Within harmonic transition-state theory on rev-vdW-DF2, SiH3CH3* → SiH2CH3* + H* on O-precovered, Si-terminated tetragonal WSi2(112) (12.9 O/nm²) (in-plane cell area 1.24 nm²) (remark: this method missed its lab check on clean surfaces' barriers; the surface itself rearranges; may include a further rebuilding of the surface) is found to have a log10 of the forward rate constant in s⁻¹ at 200 °C of -0.3, a log10 of the forward rate constant in s⁻¹ at 300 °C of 1.9, a log10 of the forward rate constant in s⁻¹ at 400 °C of 3.4, a 300 °C reverse rate constant per site at unit coverages, log10(k/s⁻¹) of 1.2 and a log10 of the unblocked reaction probability per gas-surface encounter at 300 °C (no blocking by the layer) of -9.2.
tetragonal (P42/nmc) HfO2 co-doped with Al on 3.12% and Sc on 3.12% of the cation sites, with compensating vacancies on 1.56% of the O sites (fully relaxed, single Hf30AlScO63 SQS) was studied in LDA (remark: the same calculation in r2SCAN+rVV10 missed its lab check; the tetragonal cell is distorted, and is tetragonal only on average), where its average clamped static dielectric constant equals 31.9, its smallest eigenvalue of the static ε_r tensor at zero strain change equals 20.6, its intermediate principal static dielectric constant (strain-clamped) equals 33.3 and its largest principal static dielectric constant at fixed strain equals 41.7.
A complex of an arsenic-on-gallium antisite defect and boron at the gallium position in GaAs (charge 0, Cs symmetry, local vibrational mode: the highest of 3) was studied in r2SCAN, where its mode kinetic energy fraction on the defect B equals 0.93, its normalized kinetic energy distribution (KED) weight in the mode for a neighboring As atom 2.12 Å away from the defect's B equals 0.04 and its angle between ⟨110⟩ and the displacement of the defect B atom equals 13 deg.
Within HSE06, a molybdenum interstitial in alpha-Al2O3 (charge +1, spin 1/2, about Ci symmetry, nucleus: Mo with 6 O at 2.12 to 2.14 Å and 2 Al at 2.26 Å, part of the defect and with the most spin) is found to have a spin density integrated over the atom's Voronoi cell of 0.763 electrons, a s contribution to the site's PAW-sphere spin magnetisation of 0.002 electrons, a site-projected net spin of p character (PAW sphere) of -0.001 electrons, a d-orbital spin population in the atom's PAW sphere of 0.670 electrons and a f-projected spin magnetization within the atom's PAW sphere of 0.001 electrons.
Within r²SCAN+rVV10, initially bare Si(100), with buckled dimers (p(2×2)), after adsorbing 13.5 I per nm² (1.18 nm² cell) (remark: a rebuilt layer, which a real surface needn't reach; from a provisional projection) is found to have an I-Si ICOHP (avg.), added I attached to 1 Si of -5.10 eV and a mean ICOBI per I–Si bond, added I with 1 Si neighbours of 0.89.
a Sb adatom on W(211) was studied in transition-state theory on r²SCAN+rVV10 with PBEsol's prefactor (remark: this method missed its lab check on barriers; the program warned about an electronic state; the slab's magnetism may be an artefact), where its rate constant k_hop(25 °C) per path, easiest direction equals 44000 s⁻¹, its rate constant k_hop(100 °C) per path, easiest direction equals 1.4e+06 s⁻¹, its rate constant k_hop(250 °C) per path, easiest direction equals 7.7e+07 s⁻¹ and its rate constant k_hop(400 °C) per path, easiest direction equals 7.1e+08 s⁻¹.
Within HSE06, a complex of silicon at the hafnium position and the oxygen vacancy in HfZrO4 in #7 (2Hf+1Zr-coordinated O site (mean 2.11 Å), net spin polarization 0 μB in the +2 charge state and 1 μB in the +1 charge state) (remark: one charge is never the lowest (negative U)) is found to have a configuration coordinate displacement ΔQ for the +2/+1 transition of 3.69 amu^½ Å and a maximum ionic displacement between the +2 and +1 charge states of 0.29 Å.
An O atom (neighbours Ga at 1.85 Å (which has 4 O), Zn at 1.90 Å (4 O), Ga at 1.93 Å (3 O); 3.07 Å from the defect) at an O vacancy (charge 0; the missing O was bonded to 1 Ga and 2 Zn; nearest metals Zn at 1.6 Å, Ga at 1.6 Å, Zn at 2.1 Å, Zn at 3.3 Å and Ga at 3.3 Å) in non-crystalline In–Ga–Zn oxide with [In]:[Ga]:[Zn] = 1:1:2 was studied in HSE06 on r²SCAN geometries (remark: such values missed their lab check; a learned potential made the glass; includes a lasting rearrangement of the glass), where its ¹⁷O QCC (C_Q) equals 5.21 MHz and its asymmetry η_Q of the quadrupole coupling tensor equals 0.28.
Within PBEsol, one Mg adatom at the triangular-microfaceted B step of the Pd(111) surface (remark: the program warned about an electronic state) is found to have a d(Pd)_min at the bottom of the step of 2.56 Å, a Bader atomic charge at the step foot of 1.40 e and a size of the Hirshfeld local spin moment at the step foot of 0.00 Bohr magnetons.
Within LAK on r²SCAN geometries, an O atom (neighbours Ga at 1.88 Å (which has 5 O), Ga at 1.91 Å (4 O), Ga at 2.00 Å (4 O); 2.5 Å from the defect) at interstitial H (charge -1; as H on metal; nearest metals Ga at 1.6 Å, Ga at 2.3 Å, Ga at 2.4 Å, Ga at 2.8 Å and Ga at 3.0 Å) in amorphous In-Ga oxide (In:Ga = 1:5) (remark: such values missed their lab check; a learned potential made the glass; usually not the lowest form at this charge) is found to have a ¹⁷O QCC (C_Q) of 4.47 MHz and an asymmetry η_Q of the quadrupole coupling tensor of 0.88.
Si on Nb's site in Nb4N3 in I4/mmm (the lowest of the inequivalent sites, rich limits set by the pure elements or spontaneous vacancies, ignoring other compounds) was studied in r2SCAN (remark: not checked against measurements), where its defect formation energy of dissolved Si, Nb-rich chemical potentials, bulk Si reference equals 3.03 eV and its defect formation energy of dissolved Si, N-rich chemical potentials, bulk Si reference equals 1.40 eV.
Within LAK on r²SCAN geometries, a Zn atom (bonded to 4 O; 3.53 Å from the defect) at interstitial H (charge -1; as a hydroxyl; nearest metals Ga at 2.3 Å, In at 2.5 Å, Ga at 2.5 Å, In at 2.6 Å and In at 2.9 Å) in non-crystalline In–Ga–Zn oxide with [In]:[Ga]:[Zn] = 3:2:1 (remark: such values missed their lab check; a learned potential made the glass; metals trap two of the electrons, and in HSE06 such forms are almost never as stable as charge +1; includes a lasting rearrangement of the glass) is found to have a QCC C_Q for Zn-67 of -23.6 MHz.
Si on S's site in zinc-blende ZnS in F-43m was studied in DD-RSH-CAM, where its (1-/0) thermodynamic transition level above the valence band edge equals 2.36 eV, its (1-/0) thermodynamic transition level below the conduction band edge equals 1.74 eV, its (2-/1-) thermodynamic transition level above the valence band edge equals 3.15 eV and its (2-/1-) thermodynamic transition level below the conduction band edge equals 0.94 eV.
Within HSE06 ΔSCF on r²SCAN+rVV10 geometries, a Cl atom (bonded to Si of the surface; Cl-surface Si 2.06 Å) of reacted Cl2 (split into 2 × Cl (on Si)) on Si0.5Ge0.5(100)-2×1 with 1 ML of Cl (one on every dimer atom) (coverage = 0.82/nm2) (remark: not checked against measurements; one random arrangement of the alloy; other products may be lower) is found to have a chemical shift ΔE_b of the chlorine 2p3/2 binding energy relative to chlorine bonded to chlorine in Cl2 vapour of -3.14 eV.
The reaction Si(SiH3)4(g) → Si(SiH3)3* + SiH3* (dissociative adsorption; Si(SiH3)3 goes to the Ge adatom and SiH3 to the Ge rest atom) at an adatom and the nearest rest atom (bare Ge and bare Ge) on unpassivated Ge(111)-2×2 surface with germanium adatoms (A = 1.66 nm² per surface cell) was studied in HSE06-D3(BJ)//r²SCAN+rVV10 (remark: r2SCAN+rVV10 missed its lab check on barriers), where its E_a (relative to the adsorbed state) equals 0.57 eV, its transition-state energy relative to the separated reactants equals -0.32 eV, its reverse barrier equals 1.65 eV and its energetic span of the reaction path (largest rise from any state to a later one) equals 0.57 eV.
Within r2SCAN, Mn at the coincidence interface of Ir(111) with TiN(001) (substituting on the most open Ir site, one solute atom per 1.02 nm², matched at 16:11 surface cells, rotated by 4.3°, TiN strained by 3.6% and 0.3%) (remark: not checked against measurements; an idealized interface, with no sites tried inside the TiN) is found to have an E_seg vs. substitutional solute in bulk Ir (E_seg < 0: segregation favored) of -0.06 eV.